DFT results

According to r2SCAN ΔSCF on r2SCAN+rVV10 geometries, a Nb atom (in Cl3Nb; bonded to 3 Cl, and to 4 Si and 4 Ni of the surface) of reacted NbCl5 (split into Cl3Nb (on Ni and Si), Cl (on Si) and Cl (on Ni and Si)) on bare NiSi(010), in the setting Pnma, whose b is the shortest axis (coverage 0.89 per nm²) (remark: not checked against measurements; the thin slab distorts; the surface is metastable, as it has a lower form; other products may be lower; less sure for a transition metal in a compound) has a work-function-corrected Nb 3d5/2 binding energy shift vs. Nb with 5 bonded Cl neighbours in NbCl₅ vapour (Φ of the adsorbate-free surface added) of -6.42 eV, a niobium 3d5/2 chemical shift (initial-state part, relative to niobium bonded to 5 Cl in NbCl₅ vapour, after adding the work function of the surface without adsorbates) of -3.09 eV and a final-state (FS) term of the Nb 3d5/2 CLS (ref. Nb bound to 5 Cl in NbCl₅ gas, adsorbate-free surface WF added) of -3.33 eV.